DFT results

According to r2SCAN, a sheet of W2S3Se (-0.5% uniaxial strain in its plane, at right angles to a shortest lattice vector) (remark: doubtful) has a CBM depth below vacuum of 3.48 eV.
According to HSE06@PBE, a two-dimensional structure of CdCl<sub>4</sub>Mg has a CBM depth below vacuum of 3.12 eV.
According to PW91, a two-dimensional structure of BiSSbTe<sub>2</sub> (remark: doubtful) has a CBM depth below vacuum of 4.19 eV.
At the HSE06 level, a two-dimensional structure of OPb (fixed SnO cell) shows a CBM depth below vacuum of 1.55 eV.
According to HSE06@PBE, a two-dimensional structure of MoS<sub>2</sub> has a CBM depth below vacuum of 3.71 eV.
At the PBE level, a two-dimensional structure of GeS<sub>2</sub>Se<sub>2</sub>Sn shows a CBM depth below vacuum of 5.67 eV.
At the HSEsol level, a two-dimensional structure of S<sub>2</sub>Ti shows a CBM depth below vacuum of 5.54 eV.
According to HSE06, a two-dimensional structure of S<sub>2</sub>Sn has a CBM depth below vacuum of 4.98 eV.
According to PBEsol, a two-dimensional structure of Hf<sub>2</sub>Pt<sub>2</sub>S<sub>5</sub>Se<sub>3</sub> (strained +1.5% along both in-plane axes) has a CBM depth below vacuum of 4.75 eV.
At the PBEsol level, a two-dimensional structure of Hf<sub>4</sub>SSe<sub>7</sub> shows a CBM depth below vacuum of 5.07 eV.
At the rVV10 level, a sheet of CrPS4 shows a CBM depth below vacuum of 5.10 eV.
According to PBEsol, a two-dimensional structure of Sb<sub>2</sub>Te<sub>3</sub> (uniaxial ε = -0.8% along the shortest lattice translation) has a CBM depth below vacuum of 4.22 eV.
According to MS2, a two-dimensional structure of SSn has a CBM depth below vacuum of 3.17 eV.
According to LDA, a two-dimensional structure of Bi<sub>3</sub>S<sub>6</sub>Sb (remark: doubtful) has a CBM depth below vacuum of 5.52 eV.
According to LDA, a two-dimensional structure of MoS<sub>4</sub>W has a CBM depth below vacuum of 4.25 eV.
According to LDA, a two-dimensional structure of SbScSeTe<sub>2</sub> (remark: doubtful) has a CBM depth below vacuum of 3.64 eV.
At the rSCAN level, a two-dimensional structure of GeSb<sub>2</sub>Te<sub>4</sub> (strained -2% along both in-plane axes) (remark: doubtful) shows a CBM depth below vacuum of 3.91 eV.
At the PBE level, a two-dimensional structure of GaSe shows a CBM depth below vacuum of 3.79 eV.
According to r2SCAN, a sheet of SnSSe (-1.5% uniaxial strain in its plane, at right angles to a shortest lattice vector) (remark: doubtful) has a CBM depth below vacuum of 5.49 eV.
At the HSE06@PBE level, a two-dimensional structure of Ga<sub>2</sub>In<sub>2</sub>SSe<sub>3</sub> (remark: doubtful) shows a CBM depth below vacuum of 3.87 eV.
According to PBE, a two-dimensional structure of MoSeTe (remark: doubtful) has a CBM depth below vacuum of 3.50 eV.
According to PBEsol, a sheet of Al₄Te₂SeS (remark: doubtful) has a CBM depth below vacuum of 3.84 eV.
According to r2SCAN, a two-dimensional structure of Bi<sub>2</sub>SeTe<sub>2</sub> has a CBM depth below vacuum of 4.57 eV.
At the PBEsol level, a two-dimensional structure of GaIn<sub>3</sub>Se<sub>2</sub>Te<sub>2</sub> (in-plane uniaxial ε = +1%, ⊥ shortest lattice translation) (remark: doubtful) shows a CBM depth below vacuum of 4.37 eV.
At the MS2 level, a two-dimensional structure of H<sub>2</sub>NiO<sub>2</sub> shows a CBM depth below vacuum of 1.17 eV.
According to PBE, a two-dimensional structure of Se<sub>6</sub>SnTiZr has a CBM depth below vacuum of 5.39 eV.
According to PW91, a two-dimensional structure of AgBiP<sub>2</sub>Se<sub>6</sub> (strained +3% along both in-plane axes) has a CBM depth below vacuum of 4.45 eV.
According to PBE, a two-dimensional structure of Mo<sub>2</sub>S<sub>3</sub>Se (uniaxial ε = -1.6% along the shortest lattice translation) has a CBM depth below vacuum of 3.82 eV.
According to HSE06@PBE, a two-dimensional structure of SeSn has a CBM depth below vacuum of 3.24 eV.
At the HSE06 level, a sheet of GeSe shows a CBM depth below vacuum of 3.15 eV.
According to HSE06@PBE, a two-dimensional structure of CdI<sub>2</sub> has a CBM depth below vacuum of 3.65 eV.
According to PBE, a sheet of Sb2S3 has a CBM depth below vacuum of 4.16 eV.